r2SCAN+SOC run on tetragonal Pt4Cu (space group I4/m) finished: density of states within about 0.2 eV of the Fermi level = 1.070 states/eV per atom
DFT-HSE06 run on LaZrNi4Ga2 (space group P-6m2) finished: density of states within about 0.4 eV of the Fermi level = 0.514 states/eV per atom
DFT-HSE06 run on CaLa2Se4 (space group I-42d), I substituting for Se, 1 in 16 (remark: doubtful: it includes the strain energy of another functional's geometry) finished: substitution energy = 2.1 eV
TASK run on hexagonal Mo2CSi (space group P-6m2), neutral interstitial H, 36-atom cell finished: density of states within about 0.4 eV of the Fermi level = 0.385 states/eV per atom
DFT-r2SCAN run on rhombohedral TaNbCo3Cu (space group R3m), Ti incorporated on the Ta sublattice, 1 in 4 finished: substitution energy = -0.3 eV
DFT-r2SCAN run on tetragonal HfTa4Si3 (space group I4/mcm) finished: formation energy = -0.6 eV per atom
GAM run on tetragonal PdZn8 (space group I4/mmm), neutral vacancy on the Zn sublattice (next to 2 Pd and 10 Zn), 27-atom cell finished: density of states within about 0.4 eV of the Fermi level = 0.249 states/eV per atom
DFT-PBEsol run on tetragonal ZrTi2Pt9 (space group P4/mmm) (remark: doubtful: the average over energy may be far from the value at the Fermi level itself, and can even change the other way) finished: density of states within about 0.4 eV of the Fermi level = 0.563 states/eV per atom